* Nb2WReS8 (Pmm2), at the lattice parameters of Nb2WReSe8: HSE06 hybrid DFT calculated energy gap 0.00 eV
* Ba3IrO6 (C2/m): MACE-MPA-0 (machine-learned potential) (remark: without LO-TO splitting) top zone-centre optical mode 657 1/cm
* KReF6 (Fm-3m): HLE17 magnetization M 0.25 μB per atom
* ordered Ga0.125Al0.875Sb0.25As0.75 (Pm): r2SCAN meta-GGA CBM effective mass 0.32 mₑ
* YGaO3 (Pm-3m), at the lattice parameters of LaGaO3: WC calculated minimum direct band gap 3.327 eV
* Pb2CoO2Cl2 (I4/mmm): rev-vdW-DF2 density of states N(E) averaged over approximately E_F ± 0.2 eV 0.559 states/eV per atom, spin polarization near E_F -82.36 %, maximum local spin moment 2.023 μB
* Ba2CuO2F (R-3m): SevenNet-0 (machine-learned potential) bulk modulus B 45 GPa
* In6P4AsSb (P3m1), biaxially strained by -2% in the (0001) plane: DFT-LDA calculated energy gap 0.00 eV